First-principles data

Calculations on K3Sb2Cl9 (P321, no. 150) with PBEsol yield a reciprocal of the direction-averaged inverse hole effective mass of 0.787 m_e.

With PBEsol, we obtain for Hf3SnO8 (Fmm2, no. 42) a reciprocal of the direction-averaged inverse hole effective mass of 1.440 m_e.

With r2SCAN, we obtain for ZrGeO4 (Pmn21, no. 31) (+3% biaxial strain parallel to (100), zero out-of-plane strain) a reciprocal of the direction-averaged inverse hole effective mass of 1.985 m_e and a mean in-plane stress (negative in compression) of 12.33 GPa.

With LAK, we obtain for InAlN2 (Cm, no. 8) a reciprocal of the direction-averaged inverse hole effective mass of 1.476 m_e.

Calculations on Zn5SSe4 (R3m, no. 160) with PBEsol yield a reciprocal of the direction-averaged inverse hole effective mass of 0.250 m_e.

Calculations on a sheet of In3Al2GaSe6 with PBEsol (remark: doubtful) yield a reciprocal of the direction-averaged inverse hole effective mass of 0.288 m_e.

Calculations on SnSi5C6 (P31m, no. 157) with GFN1-xTB (tight binding) yield a reciprocal of the direction-averaged inverse hole effective mass of 1.059 m_e.

Calculations on antifluorite Rb2Te (Fm-3m, no. 225) with rev-vdW-DF2 (remark: doubtful) yield a reciprocal of the direction-averaged inverse hole effective mass of 2.188 m_e.